Q: What does PBEsol give for the band of the bend of OH bonded to Al and Si (one mode per cell) at the reacting site after the step O-SiMe3* + AlMe2(OiPr) → O-AlMe(OiPr)* + SiMe4 (earlier: SiMe3(NMe2) binds at O-H and loses NMe2 as HNMe2) on α-cristobalite SiO2(101) with 4.9 single silanols per nm² (1.6 nm² cell) (remark: not checked against measurements; the product may have lower forms; rough, from few k-points)?
A: The infrared band strength per cell, summed over the two in-plane axes is 26 km/mol.